DFT results

Within vdW-DF3-opt2, the (11-20) surface plane of PdGaO2 (R-3m) (slab thickness = 7.3 Å) is found to have a computed band gap of 0.00 eV.
ZnPI (P21/m) was studied in rev-vdW-DF2, where its computed band gap equals 0.00 eV.
Within DFT-PBEsol, BaCa3Se4 (Imma) is found to have a computed band gap of 1.82 eV.
Sr4RhPt (C2/c) was studied in vdW-DF2, where its computed band gap equals 0.00 eV.
Within HISS, the (11-20) surface plane of V2Ru3Ge2 (R3m) (slab thickness = 10.4 Å) (remark: doubtful) is found to have a computed band gap of 0.39 eV.
Within DFT (LDA), a (110)-oriented film of PdCuZnAl (~11 Å thick) is found to have a computed band gap of 0.00 eV.
Within DFT-HSE06, the (010) surface plane of Cu2ZnSiS3Te (Cm) (slab thickness = 7.5 Å) is found to have a computed band gap of 2.83 eV.
Within HSE12, a (11-20)-oriented film of CuIrS2 (around 14 Å in thickness, indices relative to the ordered structure's axes, outermost Ir exchanged for Ti) is found to have a computed band gap of 0.00 eV.
Within r2SCAN+SOC, the (100) surface of SrHfPt (P4/nmm) (4.7 Å film) is found to have a computed band gap of 0.00 eV.
Within HISS, the (001) surface plane of ZrTa5Ru6 (P2/m) (slab thickness = 13.6 Å) is found to have a computed band gap of 0.00 eV.
Within HISS, the (100) surface plane of Zr4NiCu (I422) (slab thickness = 9.8 Å) is found to have a computed band gap of 0.00 eV.
A free-standing 2D crystal of CaThI6 (C2/m) (3L) was studied in HISS+SOC, where its computed band gap equals 3.71 eV.
The (11-20) surface plane of BaV2F6 (P-31m) (slab thickness = 5.5 Å) was studied in DFT-PBEsol (remark: not the ground state), where its computed band gap equals 0.58 eV.
Within DFT-r2SCAN, the (110) surface plane of La6Co2N (C2/m) (slab thickness = 14.9 Å) is found to have a computed band gap of 0.00 eV.
Within DFT-r2SCAN, the (100) surface plane of HfTiCu3 (P4/nmm) (slab thickness = 6.3 Å) is found to have a computed band gap of 0.00 eV.
Within MS1, the (101) surface plane of Hf4FeGa (P4/mcc) (slab thickness = 8.3 Å) is found to have a computed band gap of 0.00 eV.
Ca2CoCuO4 (Cmmm) was studied in DFT-HSE06 (remark: doubtful), where its computed band gap equals 2.31 eV.
Within MVS, the (110) surface plane of ScHfIrPd (F-43m) (slab thickness = 6.9 Å) is found to have a computed band gap of 0.00 eV.
Within DFT-HSE06, the (10-11) surface plane of Nb6Cr7 (R-3m) (slab thickness = 4.2 Å) is found to have a computed band gap of 0.00 eV.
Within DFT-HSE06, Sc5PtNi4 (P4/mmm) is found to have a computed band gap of 0.00 eV.
The (11-20) surface of Sc4InGaN2 (P-6m2) (6.4 Å film) was studied in DFT-HSE06, where its computed band gap equals 0.00 eV.
Within MS0, Ta6PdRhPt4 (I4/mmm) is found to have a computed band gap of 0.00 eV.
Sr2GeO4 (P21/m) was studied in DFT-HSE06, where its computed band gap equals 5.36 eV.
Al2Ga2STe5 (P1) was studied in DFT-HSE06, where its computed band gap equals 0.76 eV.